DFT results

With HSE06 hybrid DFT, we obtain for ordered Ge0.375Si0.625 (P-4m2) a calculated maximum gap around the Fermi energy of 1.048 eV and a calculated HOMO-LUMO gap of 1.048 eV. Calculations on the (10-10) surface of Zr3PtPd2Al3 (P-62m) (17.9 Å film) with HISS (remark: doubtful: it includes the strain energy of another functional's geometry) yield a surface energy σ of 2.05 J m⁻². Calculations on RuIrO4 (I4_1md) with HISS yield a volume of 10.2 Å3/atom. Calculations on the (11-20) facet of KCrOsO6 (P312) (film thickness 10.2 Å) with HSE06 hybrid DFT (remark: not the ground state) yield a calculated electronic band gap of 0.53 eV. Calculations on neutral Co(S) in Cs2CoS2F (P-3m1) (supercell size: 24 atoms) with vdW-DF2 yield a calculated HOMO-LUMO gap of 0.128 eV. With r2SCAN meta-GGA, we obtain for Cl(O) in Ba2HfFeO6 (Fm-3m) (site fraction 1/18) an average DOS within approximately ±0.4 eV of the Fermi level of 0.117 states/eV per atom, a spin polarisation near the Fermi level of 54.19 %, a total spin moment m_s of the cell of 13 μ_B and a max. atomic spin moment m_s of 3.657 μ_B. Calculations on W(Ti) (next to 6 C) in Ti8In2C3N3 (P-3m1) (12.5% W doping) with r2SCAN meta-GGA yield a length of lattice vector a of 3.063 Å, a unit cell dimension c of 23.96 Å, an avg. dopant–NN distance (6 neighbors) of 2.180 Å and a relative change in volume per atom of -0.256 %. With SevenNet-l3i5 (machine-learned potential), we obtain for NbCrSi (P-62m) a volume of 14.2 Å3/atom. With HSE06 hybrid DFT, we obtain for ordered Hf0.5Ti0.5PdGe2 (P4mm) a volume of 16.3 Å3/atom. Calculations on In(Zn) in Ag4Zn (C2/m) (site fraction 1/7) with vdW-DF (remark: doubtful: it includes the strain energy of another functional's geometry) yield an energy of substitution of 0.26 eV. Calculations on the (110) facet of Sc2ZrZn (P4/mmm) (film thickness 6.8 Å) with HSE06 hybrid DFT yield a calculated electronic band gap of 0.00 eV. Calculations on Zn(Al) in SrAl2S4 (Cccm) (site fraction 1/12) with r2SCAN meta-GGA yield an energy of substitution of 2.95 eV. With BEEF-vdW, we obtain for Mg3Ru3Ga2B (P31m) an average DOS within approximately ±0.4 eV of the Fermi level of 0.542 states/eV per atom. With r2SCAN meta-GGA, we obtain for Te(Se) in AgCu8Se6 (R-3) (site fraction 1/12) an average DOS within approximately ±0.4 eV of the Fermi level of 0.532 states/eV per atom. With r²SCAN+rVV10, we obtain for NbSnS3Se (P3m1) an average DOS within approximately ±0.4 eV of the Fermi level of 0.334 states/eV per atom. With PET-OMat-S (machine-learned potential), we obtain for Sn(Co) in Ta2Co (I4/mcm) (site fraction 1/8) an energy of substitution of 1.70 eV. Calculations on S(Te) (3-fold site) in GeBi2Te4 (R-3m) (site fraction 1/16) with HSE06 hybrid DFT (remark: doubtful: it includes the strain energy of another functional's geometry) yield an energy of substitution of 0.09 eV. With BEEF-vdW, we obtain for CuAgZnSiSe2Te2 (C2) a formation energy of -0.24 eV atom⁻¹. Calculations on Pt2AgSe3 (P-3m1) with SOGGA yield a formation energy of -0.28 eV atom⁻¹. Calculations on Ca(Eu) in cubic perovskite CsEuF3 (site fraction 1/8) with DFT (PBEsol) yield a length of lattice vector a of 4.714 Å, an avg. dopant–NN distance (6 neighbors) of 2.278 Å and a relative change in volume per atom of -1.833 %. With DFT (PBEsol), we obtain for Al(Ni) in NiAgCu2 (P4/mmm) (site fraction 1/8) an energy of substitution of -1.32 eV. With HSE12s, we obtain for Au(Pt) (next to 8 Ag and 4 Pt) in Pt5Ag6 (Cm) (site fraction 1/15) an average DOS within approximately ±0.4 eV of the Fermi level of 0.339 states/eV per atom. Calculations on the (110) facet of ordered LaGa0.8Al0.2 (P4/mmm) (film thickness 10.5 Å) with HSE06 hybrid DFT (remark: doubtful: it includes the strain energy of another functional's geometry) yield a surface energy σ of 0.90 J m⁻². Calculations on a thin (110)-oriented layer of Co2AlSi (film thickness ~8 Å, plane indexed on the ordered lattice, Zn replacing the outermost Al atoms) with HSE06 hybrid DFT yield a net spin moment of 0.45 μB per atom. Calculations on Sr3CaCu2Sb2 (P-4m2) with SevenNet-l3i5+D3(BJ) (machine-learned potential) yield a volume of 27.9 Å3/atom. With DFT (PBEsol), we obtain for Sr substituting for Ba in BaSi2 (P4332) (1 in 16) a calculated HOMO-LUMO gap of 0.000 eV. With r2SCAN meta-GGA, we obtain for the (101) surface of Pt2Ni3 (I4/mmm) (10.6 Å film) a surface energy σ of 2.11 J m⁻². Calculations on U2SbN2 (I4/mmm) with rVV10 yield a net spin moment of 0.60 μB per atom. Calculations on Ge4Se7O (P1) with MACE-MPA-0 (machine-learned potential) yield a Voigt–Reuss–Hill shear modulus of 11.31 GPa, an isotropic Young's modulus in the Voigt–Reuss–Hill (VRH) scheme of 27.54 GPa, a maximum phonon frequency at Γ (simulation cell) of 646.4 1/cm, a GeO2–GeSe2 mixing energy (P41212 endmembers as reference) of 39.16 meV per atom, a ν_H of 0.217 and a polycrystalline longitudinal sound velocity of 2.681 km s⁻¹. Calculations on the (110) facet of Ti2WAl (Fm-3m) (film thickness 11.1 Å) with DFT (PBEsol) yield an electron work function of 4.49 eV. With HSE06 hybrid DFT, we obtain for the (101) surface of Ca2ScPd3 (P4/mmm) (9.6 Å film) an average DOS within approximately ±0.2 eV of the Fermi level of 0.453 states/eV per atom. With CHGNet 0.3.0 (machine-learned potential), we obtain for the (100) facet of TiNi8 (I4/mmm) (film thickness 14.9 Å) a surface energy σ of 1.77 J m⁻².